First-principles data

Q: What does DFT-PBEsol give for TiVO4 (P21)?
A: The mean V–neighbor distance (6 nearest neighbors) is 1.912 Å.

Q: What does DFT-PBE give for the (11-20) surface of HfZrCN (R3m) (4.9 Å film)?
A: The work function Φ is 3.41 eV.

Q: What does HSE06@PBE give for a 2D sheet of Sn2GeSe6 (C2/m) (1 layer)?
A: The calculated Eg (direct) is 0.999 eV.

Task: estimate the PBE+D3(BJ) result for a neutral Ti vacancy in 1T-TiSe2 (P-3m1) (27-atom cell).
Answer: mean radial displacement of the defect's first coordination shell (positive outward) 0.004 Å and max. displacement of host atoms 0.039 Å